Computed values

Formula, Space group, System, Method, Result
rock-salt ScSe, Fm-3m, -, r²SCAN, ΔHf -1.80 eV atom⁻¹
K2Na3SiP3, Pnma, -, r²SCAN, ΔHf -0.57 eV atom⁻¹
La₂SiO₅ (lanthanum oxyorthosilicate), No. 14, -, Boltzmann equation in r²SCAN, "off-diagonal share of the lattice thermal conductivity at 300 K from r2SCAN Boltzmann transport 15.45 %; r2SCAN Boltzmann-transport lattice thermal conductivity anisotropy (highest/lowest direction) at 300 K 1.39; minimum over directions of the lattice thermal conductivity κl at 300 K from r2SCAN Boltzmann transport 2.63 W m-1 K-1; mean relative phonon linewidth at 300 K (BTE, r2SCAN) 2.59 %; isotropic average of the lattice thermal conductivity at 300 K at the r2SCAN level 3.09 W m-1 K-1"
scandium telluride (ScTe₅), No. 63, -, r²SCAN+D4, modulus of rigidity 11 GPa; modulus of elasticity in tension 28 GPa
CaF2-type cobalt disilicide, -, gap: HSE06, "r²SCAN, with independent particles", thickness giving an optical density (OD) of 3 at a wavelength of 193 nm 33 nm; optical constant n of the film at a wavelength of 193 nm 2.76; film k at 193 nm 3.03
Ag₂ZnSnS₄ (silver zinc tin sulfide), No. 82, -, Boltzmann equation in the hybrid HSE06, "relative coherence contribution to the lattice thermal conductivity at 300 K (BTE, HSE06) 6.92 %; anisotropy factor κ_lat(max)/κ_lat(min) at T = 300 K from the BTE with the HSE06 hybrid functional 1.07; lattice contribution to the thermal conductivity at 300 K, minimized over direction (Boltzmann equation, HSE06 hybrid functional) 1.37 W m-1 K-1; mean relative phonon linewidth at 300 K (BTE, HSE06) 3.34 %; HSE06 lattice thermal conductivity κ_lat at 300 K, averaged over x, y and z 1.4 W m-1 K-1"
B2 ScCd, Pm-3m, -, r²SCAN, ΔHf -0.33 eV atom⁻¹
hafnium niobium carbide (HfNb₅C₆), No. 12, -, "r²SCAN, from the optical spectrum", ħω_p (Drude) 5.93 eV